MnVO4 (Imma, orthorhombic)
functional: Boltzmann equation in r2SCAN+U+rVV10
remark: without scattering by spins
smallest principal value of the lattice thermal conductivity tensor at 300 K from the Boltzmann transport equation with r²SCAN+U: 5.57 W/m·K
lattice thermal conductivity anisotropy κ_max/κ_min at 300 K (r2SCAN+U, BTE): 3.70
average lattice thermal conductivity at 300 K from the Boltzmann transport equation with r2SCAN+U: 14.29 W/m·K
direction-averaged lattice thermal conductivity κL for 50 nm grains at 300 K from dispersion-corrected r2SCAN+U: 8.3 W/m·K

Ca2Ge3O8 (C2/m), temperature: 300, mass of: Ge, mass: 54.9
functional: Boltzmann equation in PET-OMat, on a structure that the potential relaxed and DFT didn't, with Ge's mass set to 54.9
average κL at 300 K (MLIP, BTE, one element's mass modified): 5.19 W/m·K
κL along the highest-κL direction with one element's mass modified (BTE, MLIP, 300 K): 6.63 W/m·K
lattice thermal conductivity along the least conductive direction at 300 K (BTE, machine-learned potential, atomic mass of one element changed): 4.30 W/m·K
κL,max/κL,min at 300 K with the mass of one element altered (MLIP, BTE): 1.54
directionally averaged lattice thermal conductivity of the isotopically pure crystal at 300 K from the Boltzmann transport equation using a machine-learned interatomic potential, with a modified mass for one element: 5.23 W/m·K
mean relative phonon linewidth at 300 K (BTE, machine-learning potential, one element's mass changed): 3.20 %